According to ωB97X-D3(BJ), gaseous CHF2Br (name: bromodifluoromethane) has a F-C-H bond angle of 110 deg.